Computed values

gas-phase ion-pair formation e⁻ + MgH(OiPr) → MgH⁻ + OiPr⁺ (rearranged) + e⁻ | ωB97M-V//ωB97X-D3(BJ) (remark: not checked against measurements) | Eth (thermochemical, 0 K): 8.96 eV
Sr adatom on free-standing 1H-TaS2 monolayer with a Ta monovacancy | rev-vdW-DF2 (remark: not checked against measurements; a trap on the path costs more to leave; the highest hop lies on one face, not in the crossing) | barrier to cross the sheet from its landing position: 0.88 eV
gas-phase reaction Ga(tfac) → Ga + tfac, tfac: trifluoroacetylacetonato | a collision-limit estimate on CCSD(T)//PBE0-D3(BJ) (remark: not checked against measurements) | upper-limit estimate of log10(k∞ / s⁻¹) at T = 200 °C: -29.6 | upper-limit estimate of log10(k∞ / s⁻¹) at T = 300 °C: -21.5 | upper-limit estimate of log10(k∞ / s⁻¹) at T = 400 °C: -15.7
2H-MoTe2 (space group P63/mmc) doped with 1.6×10²¹ cm⁻³ phosphorus occupying 6.25% of the tellurium sites, bulk layered crystal, periodic array of neutral dopants, at the undoped r2SCAN+rVV10 lattice, no spin-orbit coupling | HSE06 on r²SCAN+rVV10 geometries (remark: not checked against measurements; its carriers are neither clearly free nor bound) | doping-induced shift of the lowest level of the split conduction band edge: 0.049 eV | spectral weight of the lowest level formed by splitting of the conduction band edge Ec: 57 % | change in energy on doping of the second-lowest level arising from the conduction band edge splitting: 0.170 eV | spectral weight of the first excited sublevel of the split conduction band minimum (CBM): 31 %
fragmentation of adsorbed CH2C(CH2)N into CH2CN and CH2 adspecies on Si-terminated CoSi2(111) | RPBE//rev-vdW-DF2 (remark: not checked against measurements) | reaction energy with each species adsorbed separately: 0.79 eV
(101) surface of α-cristobalite SiO2 with a single-silanol density of 4.9 nm⁻², ordered monolayer of the silanetriol C2H8O3Si (O-H* + R-Si(OH)3 → O-Si(OH)2R* + H2O, R = ethyl), 4.9 molecules per nm², 2 per cell | rev-vdW-DF2 (remark: this kind of calculation missed its lab check; the silanes aren't cross-linked) | film thickness from the topmost atom of the uncoated substrate to the topmost atom of the monolayer, ignoring hydrogen: 4.1 angstrom
(100)-oriented β-ZrF4 surface, reaction Zr* + 4 F* + 4 CH4(g) → Zr vacancy + Zr(CH3)4(g) + 4 HF(g) at a top Zr atom (originally bonded to 6 F), 1.54 nm² cell | r²SCAN+rVV10 (remark: this method missed its lab check on which materials etch) | overall reaction energy, normalised to the number of atoms removed: 13.46 eV
pristine Ru(0001) slab, band of the rock of CH3 bonded to C (2 modes per cell) at the reacting site before the step Et* + H* → C2H6 (earlier: C2H6 dissociates at a bond to H), 1.0 nm² cell | r²SCAN+rVV10 | contribution of the assigned motion to the band: 74 %